Calculated properties

With r2SCAN+rVV10, we obtain for the reaction C4H10N* → C4H9* + HN* at a full inhibitor layer of butylamine (bound by BuNH2 → C4H10N* + ½ H2; 5.9 per nm²) on bare Mo(110) (1.54 nm² cell) (remark: this method missed its lab check on layers' densities and losses; the products may lie far above their lowest places) a reaction energy excluding product desorption of -0.26 eV.
Calculations on a freestanding (100)-oriented nonpolar Pbcn Hf0.5Zr0.5O2 thin film with a thickness of 6 cation layers (layered order with alternate Hf and Zr planes, 4.9 × 5.7 × 5.2 Å reference cell for indices, -3% biaxial lattice strain, no surface passivation) with one-shot HSE06 on r2SCAN+rVV10 orbitals and geometries (remark: not checked against measurements; the film left that phase as it relaxed, and what it became depends on the search) yield a slab excess energy over the equally strained bulk, divided by the combined area of both faces of 1.405 J/m^2 and an energy relative to the unstrained bulk monoclinic (P21/c) phase of 538.3 meV per cation.
With r2SCAN+rVV10 with spin–orbit coupling, we obtain for C on Cl's site in free-standing monolayer BiOCl (remark: one charge is never the lowest in HSE06 (negative U); such values missed their lab check) a (2-/1-) level relative to the valence band maximum of 2.00 eV, a (2-/1-) level's depth below the conduction band minimum of 0.85 eV and a Fermi-level position of the -1/-2 charge-state transition, with the vacuum level as zero of -5.74 eV.
Calculations on bis(cyclopentadienyl)dimethylhafnium adsorbed on Si(100) (2×1) reconstructed surface with every dimer atom capped by one H (supercell area of 1.18 nm²) with optB88-vdW//r2SCAN+rVV10 (remark: not checked against measurements) yield a non-dissociative adsorption energy (negative if bound) of -0.71 eV.
Calculations on a nitrogen-on-silicon antisite defect in β-silicon nitride (charge +2, spin 1/2, about Cs symmetry, nucleus: N with 3 Si at 1.72 to 1.76 Å, 2.77 Å from the atom with the most spin, mean of 2 alike) with HSE06 yield a p-orbital spin population in the atom's PAW sphere of 0.046 electrons.
Calculations on Ge on Ga's site next to interstitial O in β-Ga2O3 in C2/m (charge +1, on the Ga site with 6 O at 1.94 to 2.08 Å and the O site with 3 Ga at 1.84 to 1.94 Å, atom: O with 1 O at 1.43 Å and 1 Ge at 1.85 Å, part of the defect) with PBEsol ΔSCF on r2SCAN geometries (remark: such values missed their lab check) yield an O 1s binding energy minus its site-averaged value in the defect-free lattice of 1.88 eV.
With r2SCAN+rVV10 on rev-vdW-DF2 geometries, we obtain for an ordered monolayer of the thiol C11H25NS (R-SH → RS* + H*, R = 11-aminoundecyl, H* on a surface anion) on clean alpha-Al2O3 (0001) (5.11 molecules/nm², 1 per cell) (remark: this kind of calculation missed its lab check; such changes were mostly too negative) a Φ_coated − Φ_uncoated (step in E_vac at zero band bending) of 0.26 eV.
With HSE06, we obtain for germanium replacing antimony in rhombohedral antimony telluride in R-3m a closest germanium–tellurium distance, charge state -1 of 2.88 Å and an off-center distance of the Ge dopant, charge state -1 of 0.01 Å.
Calculations on interstitial Co in Ti2AlN in P63/mmc with RPBE on r2SCAN geometries (remark: not checked against measurements) yield a solution energy of Co relative to bulk Co of 1.25 eV.
With HSE06 on r2SCAN geometries, we obtain for an O atom (bonded to 1 In and 2 Ga; 3.12 Å from the defect) at interstitial H (charge -1; as a hydroxyl; nearest metals Zn at 2.3 Å, In at 2.5 Å, Ga at 2.6 Å, In at 2.8 Å and In at 3.4 Å) in amorphous In-Ga-Zn oxide (In:Ga:Zn = 3:2:1) (remark: such values missed their lab check; a learned potential made the glass; it may ionize in a larger cell; metals trap two of the electrons, and in HSE06 such forms are almost never as stable as charge +1) a ¹⁷O quadrupole coupling C_Q (eQV_zz/h) of 5.90 MHz.
Calculations on CO adsorbed on 4H-SiC(0001) with monolayer H termination of the top Si atoms (molecularly adsorbed at 1.02 per nm²) with r2SCAN+rVV10 yield a total Bader charge summed over the adsorbate atoms, net of nuclear charge of -0.01 e and a vacuum-level change caused by the adsorbate of 0.00 eV.
With r2SCAN, we obtain for phosphorus at an interstitial site in rocksalt magnesium oxide (remark: this charge state isn't settled) a phosphorus Bader net charge at a total defect charge of +5 of 3.82 e, a phosphorus Bader net charge at a total defect charge of +3 of 2.26 e, a phosphorus Bader net charge at a total defect charge of 0 of -0.18 e and a phosphorus Bader net charge at a total defect charge of -1 of -0.84 e.
With r2SCAN+rVV10 with HSE06 band edges, we obtain for zirconium replacing gallium in zincblende gallium antimonide (remark: this method missed its lab check) a most positive thermodynamically stable charge state of 1 e and a lowest stable net charge of -1 e.
With a collision-limit estimate on PBE0-D3(BJ), we obtain for the gas-phase reaction [Mg(NEtMe)2]2 → 2 Mg(NEtMe)2 (remark: not checked against measurements) an upper bound on log10(k∞/s⁻¹) at 200 °C of -7.7, an upper bound on log10(k∞/s⁻¹) at 300 °C of -2.8 and an upper bound on log10(k∞/s⁻¹) at 400 °C of 0.6.
With r2SCAN ΔSCF, we obtain for an O atom (neighbours Ga at 1.89 Å (which has 3 O), Zn at 1.98 Å (4 O), In at 2.09 Å (5 O); 2.6 Å from the defect) at an O vacancy (charge 0; the missing O was bonded to 2 In and 1 Ga; nearest metals Ga at 1.6 Å, In at 1.7 Å, In at 2.2 Å, Zn at 3.8 Å and In at 3.9 Å) in amorphous In-Ga-Zn-O (In:Ga:Zn = 2:1:1) (remark: not checked against measurements; a learned potential made the glass) an O 1s BE shift vs. mean O BE of the defect-free film of 0.05 eV.
With transition-state theory on ωB97M-V//r2SCAN+rVV10, we obtain for HfCl4 adsorbed on methylated amorphous SiO2 (a model of SiOCH), with 2.8 Si-CH3 and 1.4 OH per nm² (1.45 nm² cell, gas at 10 Pa) (remark: not checked against measurements; one patch of a glass that a learned potential made; the slab may have a lower form) a log10 of the equilibrium site occupancy (fraction of sites) by the intact molecule at 250 °C, neglecting reactions of -3.1.
With B2GP-PLYP-D3(BJ)//ωB97X-D3(BJ), we obtain for the gas-phase dissociative ionization e⁻ + GeCl2(OEt) → GeCl(OEt) + Cl⁺ + 2 e⁻ (remark: not checked against measurements) a 0 K thermochemical limit for the reaction of 14.69 eV.
With transition-state theory on RPBE with r2SCAN+rVV10's prefactor, we obtain for a single rhodium adatom at a close-packed step of Ir(100) (remark: the same calculation in r2SCAN+rVV10 missed its lab check on barriers; the prefactor is assumed, and may be tenfold off) a per-path rate constant for interlayer exchange down the step at 25 °C of 1.4e-12 s⁻¹, a per-path rate constant for interlayer exchange down the step at 100 °C of 1.1e-07 s⁻¹, a per-path rate constant for interlayer exchange down the step at 250 °C of 0.040 s⁻¹ and a per-path rate constant for interlayer exchange down the step at 400 °C of 49 s⁻¹.
Calculations on an In atom (bonded to 6 O; 2.81 Å from the defect) at an O vacancy holding two H (charge +2; as one H on metal and a hydroxyl; the missing O was bonded to 3 Ga; nearest metals Ga at 1.6 Å, Ga at 2.1 Å, Ga at 2.7 Å, Ga at 2.9 Å and In at 3.4 Å) in amorphous InGaZnO4 (cooled at 3 K/ps) with LAK on r2SCAN geometries (remark: such values missed their lab check, which had only other elements; a learned potential made the glass; includes a lasting rearrangement of the glass) yield a ¹¹⁵In quadrupolar coupling constant C_Q of -176 MHz.
With r2SCAN-D4//ωB97X-D3(BJ), we obtain for an intermediate in the gas-phase protonolysis reaction RhCl(CO)2 + N2H4 → Rh(NH2NH)(CO)2 + HCl (multiplicity = 1, with the newly formed Rh-N bond, the pre-existing H-N bond and no other reacting bond) (remark: not checked against measurements) a relative enthalpy ΔH at 298 K (isolated reactants taken as zero) of -73.7 kJ mol⁻¹.
Calculations on the aqueous [Fe(H3SiO4)2(H2O)4]⁺ ion (octahedral, sextet, ligand bound by 2 O, protonated at O ×6; ligand, in any protonation state: silicate) with B3LYP-D4/C-PCM with no outer waters yield a length of the O–H bond to the most positive H atom of 0.972 Å, a zero-point energy of 513.8 kJ mol⁻¹ and an iron coordination number (CN) of 6.
With r2SCAN, we obtain for an In atom (bonded to 5 O; 3.45 Å from the defect) at an O vacancy (charge +2; the missing O was bonded to 2 In and 1 Ga; nearest metals In at 2.3 Å, In at 2.3 Å, Ga at 2.4 Å, Zn at 2.6 Å and Zn at 3.4 Å) in amorphous In-Ga-Zn-O (In:Ga:Zn = 4:2:3) (remark: such values missed their lab check, which had only other elements; a learned potential made the glass) a ¹¹⁵In quadrupolar coupling constant C_Q of 236 MHz and an electric field gradient asymmetry parameter of 0.37.
With PBEsol, we obtain for the Σ65 (740)[001] symmetric tilt grain boundary in fcc Al (remark: the same calculation in r2SCAN missed its lab check) a grain-boundary energy, γ_GB of 0.569 J/m^2.
With r2SCAN+rVV10, we obtain for polar orthorhombic (Pca21) ZrO2 with V on 12.5% of the cation sites and compensating vacancies on 3.12% of the cation sites (stress-free, one quasi-random Zr27V4O64 cell) (remark: not checked against measurements) an a-axis lattice constant of 5.313 Å, a b lattice parameter of 5.017 Å and a c-axis lattice constant of 5.080 Å.
Calculations on strontium-doped HfO2, antipolar orthorhombic phase (Pbca), 3.12% of cation sites doped, 1.56% of oxygen sites vacant as compensation (coherent with the (111) plane of the polar phase at +2% biaxial strain, in its own most stable orientation, one SQS supercell (Hf31SrO63)) with LDA (remark: not checked against measurements) yield a short lattice constant of the pseudocubic cell of 5.017 Å, a pseudocubic lattice parameter b_pc, with a_pc ≤ b_pc ≤ c_pc of 5.061 Å and a longest pseudocubic lattice constant of 5.235 Å.
Calculations on an ordered monolayer of the phosphonic acid C6H7O3P (R-PO(OH)2 → RPO3H* + H*, R = phenyl, H* on a surface anion) on clean monoclinic HfO2(-111) (4.58 molecules/nm², 2 per cell) with rev-vdW-DF2 (remark: this kind of calculation missed its lab check; such tilts were far too large; a proton has passed between the heads, so the equation gives their average form) yield a mean tilt angle θ of the tails relative to the surface normal of 27 deg.
With rev-vdW-DF2, we obtain for the surface reaction SiH2F_ads → SiH2_ads + F_ads on NiSi(111), Ni/Si termination a d(F–Si) at the transition state for the bond being cleaved of 2.46 Å, a modulus of the imaginary harmonic frequency of the transition structure on a rigid slab of 138 cm^-1, a net Bader charge of the adsorbate at the transition state of -0.42 e and a ZPE correction to E_a,fwd of -0.05 eV.
Calculations on the reaction SiCH3* + H* → CH4* + Si* on Si-terminated hexagonal MoSi2(10-11) with harmonic transition-state theory on optB88-vdW//rev-vdW-DF2 (remark: the same calculation in rev-vdW-DF2 missed its lab check on barriers) yield a log10 of the site-normalized forward rate constant in s⁻¹ at unit coverages, 200 °C of -9.7, a log10 of the site-normalized forward rate constant in s⁻¹ at unit coverages, 300 °C of -5.7, a log10 of the site-normalized forward rate constant in s⁻¹ at unit coverages, 400 °C of -2.9 and a log₁₀(k_−1/s⁻¹), reverse step, per site with θ = 1 for each reacting adsorbate, T = 300 °C of -4.2.
Calculations on the gas-phase dissociative ionization e⁻ + CHF2Br → CHFBr + F⁺ + 2 e⁻ with CCSD(T)//ωB97X-D3(BJ) yield a 0 K thermochemical limit for the reaction of 22.34 eV.
With r2SCAN+rVV10, we obtain for tetragonal (P42/nmc) Hf0.5Zr0.5O2 with Ge on 6.25% of the cation sites and uncompensated vacancies on 3.12% of the O sites (stress-free, one quasi-random Hf15Zr15Ge2O62 cell) (remark: not checked against measurements; the cell is held, and may deform if free) an orientationally averaged ε_∞ of 5.02.
Calculations on V_O with added H near the a-HfO2/a-In2O3 interface (5.4 Å deep in a-HfO2, measured from interface 1) with HSE06 (remark: one site in one model; a nearby site is lower; a lower state of another sort isn't counted; a lower structure may be missing; the passivant doesn't stay bonded at the defect; binding against interstitial H probably comes from the glass's unlike sites, not an attraction; includes a wider rearrangement of the stack; not checked against measurements) yield an E_b(H) referenced to H interstitial 5.4 Å inside a-HfO2, bound > 0, E_F = midgap of a-In2O3 of 1.69 eV.
Calculations on AlH3* on Al/Ni-terminated NiAl(110) with r2SCAN+rVV10//rev-vdW-DF2 (remark: the same calculation in rev-vdW-DF2 missed its lab check on binding energies) yield a harmonic Gibbs free energy of adsorption at 10 Pa and 200 °C of -1.29 eV, a harmonic Gibbs free energy of adsorption at 10 Pa and 300 °C of -1.04 eV and a harmonic Gibbs free energy of adsorption at 10 Pa and 400 °C of -0.80 eV.